Simulation summary

r²SCAN+rVV10 with independent particles and HSE06's gap, at long wavelengths gives orthorhombic CuTe₃ThTl [Cmcm, no. 63] (gap: HSE06, wavelength: 589, thickness: 500) a zero-frequency IPA refractive index n(0) of 3.12 and a long-wavelength birefringence in the independent-particle approximation of 0.183.